Simulation summary

Task: estimate the r²SCAN+rVV10 result for Hf0.5Zr0.5O2:Sn (non-polar orthorhombic, Pbcn) with Sn at 6.25% of cation sites and 3.12% uncompensated vacancies on the O sites (zero stress, one Hf15Zr15Sn2O62 special quasirandom structure (SQS)).
Answer: ECN(Sn) 5.0, d_mean(Sn), bond length 2.232 Å, ECN(Hf) 5.7, d_mean(Hf), bond length 2.074 Å, ECN(Zr) 5.6 and d_mean(Zr), bond length 2.095 Å

Task: estimate the r²SCAN+rVV10 result for tin-doped ZrO2, antipolar orthorhombic phase (Pbca), dopant concentration 18.8% of cation sites (zero stress, one Zr26Sn6O64 special quasirandom structure (SQS)).
Answer: ECN(Sn) 6.8, d_mean(Sn), bond length 2.132 Å, ECN(Zr) 6.8, d_mean(Zr), bond length 2.149 Å, ECN(O) 3.5 and d_mean(O), bond length 2.144 Å

Q: What does r²SCAN+rVV10 give for anatase TiO2 with 1 Ti replaced by Sn in a supercell of 8 formula units (coherently strained (101) film, biaxial ε_∥ = 0%, P-42m symmetry) (remark: not checked against measurements)?
A: The effective co-ordination number of tin is 6, the max. Sn displacement from ideal site is 0.00 Å and the max. O displacement from ideal site is 0.10 Å.

Q: What does r²SCAN+rVV10 give for antipolar orthorhombic (Pbca) Hf0.5Zr0.5O2 with Sn on 12.5% of the cation sites (stress-free, one quasi-random Hf14Zr14Sn4O64 cell)?
A: The ECN(Sn) is 6.9, the d_mean(Sn), bond length is 2.130 Å, the ECN(Hf) is 6.9, the d_mean(Hf), bond length is 2.135 Å, the ECN(Zr) is 6.8 and the d_mean(Zr), bond length is 2.148 Å.

Task: estimate the r²SCAN+rVV10 result for monoclinic P21/c HfO2 doped with 37.5% Sn on the cation sites (zero stress, one Hf20Sn12O64 special quasirandom structure (SQS)) (remark: the monoclinic phase is strongly distorted).
Answer: ECN(Sn) 5.9, d_mean(Sn), bond length 2.069 Å, ECN(Hf) 5.9, d_mean(Hf), bond length 2.094 Å, ECN(O) 3.0 and d_mean(O), bond length 2.088 Å

Task: estimate the r²SCAN+rVV10 result for t-HfO2 (space group P42/nmc) with 3.12% Sn on cation sites and 3.12% uncompensated V_O per O site (zero stress, one Hf31SnO62 special quasirandom structure (SQS)).
Answer: ECN(Sn) 3.7, d_mean(Sn), bond length 2.345 Å, ECN(Hf) 6.4, d_mean(Hf), bond length 2.126 Å, ECN(O) 3.3 and d_mean(O), bond length 2.130 Å

Q: What does r²SCAN+rVV10 give for Sn-doped, O-deficient polar orthorhombic Pca2_1 HfO2 with Sn on 3.12% of cation sites and uncompensated vacancies on 1.56% of O sites (zero stress, one Hf31SnO63 special quasirandom structure (SQS))?
A: The ECN(Sn) is 5.4, the d_mean(Sn), bond length is 2.284 Å, the ECN(Hf) is 6.7, the d_mean(Hf), bond length is 2.128 Å, the ECN(O) is 3.4 and the d_mean(O), bond length is 2.130 Å.

Q: What does r²SCAN+rVV10 give for monoclinic P21/c ZrO2 doped with 3.12% Sn on the cation sites (zero stress, one Zr31SnO64 special quasirandom structure (SQS))?
A: The ECN(Sn) is 6.5, the d_mean(Sn), bond length is 2.116 Å, the ECN(Zr) is 6.7, the d_mean(Zr), bond length is 2.142 Å, the ECN(O) is 3.4 and the d_mean(O), bond length is 2.142 Å.

Task: estimate the r²SCAN+rVV10 result for Sn-doped, O-deficient polar orthorhombic Pca2_1 ZrO2 with Sn on 3.12% of cation sites and uncompensated vacancies on 3.12% of O sites (zero stress, one Zr31SnO62 special quasirandom structure (SQS)).
Answer: ECN(Sn) 5.0, d_mean(Sn), bond length 2.470 Å, ECN(Zr) 6.5, d_mean(Zr), bond length 2.140 Å, ECN(O) 3.3 and d_mean(O), bond length 2.141 Å

Q: What does r²SCAN+rVV10 give for tetragonal (P42/nmc) ZrO2 with Sn on 3.12% of the cation sites and uncompensated vacancies on 1.56% of the O sites (stress-free, one quasi-random Zr31SnO63 cell)?
A: The ECN(Sn) is 4.0, the d_mean(Sn), bond length is 2.173 Å, the ECN(Zr) is 6.6, the d_mean(Zr), bond length is 2.150 Å, the ECN(O) is 3.3 and the d_mean(O), bond length is 2.151 Å.

Task: estimate the r²SCAN+rVV10 result for tin-doped Hf0.5Zr0.5O2, antipolar orthorhombic phase (Pbca), dopant concentration 6.25% of cation sites (zero stress, one Hf15Zr15Sn2O64 special quasirandom structure (SQS)).
Answer: ECN(Sn) 6.9, d_mean(Sn), bond length 2.130 Å, ECN(Hf) 6.9, d_mean(Hf), bond length 2.136 Å, ECN(Zr) 6.8 and d_mean(Zr), bond length 2.148 Å

Q: What does r²SCAN+rVV10 give for a rutile TiO2/SnO2 (001) superlattice ((m, n) = (2, 2) cation layers, stress σ = 0, space group P-421m) (remark: not checked against measurements)?
A: The effective co-ordination number of tin is 6, the max. Sn displacement from ideal site is 0.02 Å and the max. O displacement from ideal site is 0.08 Å.

Task: estimate the r²SCAN+rVV10 result for ZrO2 in the tetragonal P42/nmc phase with 25% tin substitution on the cation sublattice (zero stress, one Zr24Sn8O64 special quasirandom structure (SQS)) (remark: the tetragonal cell is distorted, and is tetragonal only on average).
Answer: ECN(Sn) 5.7, d_mean(Sn), bond length 2.059 Å, ECN(Zr) 6.3, d_mean(Zr), bond length 2.139 Å, ECN(O) 3.1 and d_mean(O), bond length 2.119 Å